Formula  Case  Method  Remark  ¹⁷O NMR quadrupolar coupling parameter C_Q [MHz]
amorphous In-Ga-Zn oxide (In:Ga:Zn = 1:2:1)  O atom (bonded to 1 Ga and 2 Zn; 3.92 Å from the defect) at an O vacancy (charge +2; the missing O was bonded to 2 Ga and 1 Zn; nearest metals Zn at 2.2 Å, Ga at 2.3 Å, Ga at 2.3 Å, Ga at 3.0 Å and Ga at 3.2 Å)  HSE06 on r2SCAN geometries  such values missed their lab check; a learned potential made the glass  5.11